| crystal | system | method | remark | result |
|---|---|---|---|---|
| H interstitial in amorphous In-Ga-Zn-O (In:Ga:Zn = 2:1:1) | average of O sites with first-shell composition Ga1Zn2 | r²SCAN | a learned potential made the glass; not checked against measurements | site energy relative to the O-site mean in charge state +1 -0.27 eV |
| hydrogen interstitial in low-density a-InGaZnO4 with a density of 5.53 g cm⁻³ | average of O sites with first-shell composition In2Ga1 | r²SCAN | a learned potential made the glass; not checked against measurements | site energy relative to the O-site mean in charge state +1 -0.02 eV |
| V_O in a-In-Ga-Zn-O (In:Ga:Zn = 1:3:2) | mean for O sites with a first coordination shell of 1 In, 2 Ga and 1 Zn | r²SCAN | a learned potential made the glass; not checked against measurements | site energy relative to the O-site mean in charge state +2 -0.19 eV |
| H interstitial in amorphous In-Ga-Zn-O (In:Ga:Zn = 1:1:4) | mean for O sites with a first coordination shell of 2 In, 1 Ga and 1 Zn | r²SCAN | a learned potential made the glass; not checked against measurements | site energy relative to the O-site mean in charge state +1 0.21 eV |